DFT results

intermetallic Zr2CrIn (space group P4/mmm) by r2SCAN → formation energy per atom -0.08 eV per atom
In3SeBr7 (space group P3m1) by r2SCAN+rVV10 → formation energy per atom -0.95 eV per atom
zirconium titanium boride (ZrTi2B6) (space group P6/mmm) by r2SCAN → formation energy per atom -1.06 eV per atom
RbV2O4(IO3)3 (space group Ima2) by r2SCAN → formation energy per atom -1.27 eV per atom
rubidium lithium zirconium sulfide (Rb2Li2ZrS4) (space group C2/m) by r2SCAN → formation energy per atom -1.65 eV per atom
barium strontium magnesium selenide (BaSrMgSe3) (space group Pnma) by r2SCAN+rVV10 → formation energy per atom -2.06 eV per atom
intermetallic NiRuIr2 (space group Pmmm) by r2SCAN → formation energy per atom 0.00 eV per atom
Cr5SnS8 (space group Cm) by r2SCAN → formation energy per atom -0.91 eV per atom
intermetallic TiAgAu4 (space group Pmmm) by r2SCAN → formation energy per atom -0.23 eV per atom
potassium lithium niobium sulfide (K2LiNbS4) (space group P-1) by r2SCAN+rVV10 → formation energy per atom -1.42 eV per atom
intermetallic Zr2RhAl3 (space group P6_3/mmc) by r2SCAN → formation energy per atom -0.79 eV per atom
iron thorium bromide (FeThBr) (space group P-3m1) by r2SCAN+rVV10 → formation energy per atom -0.84 eV per atom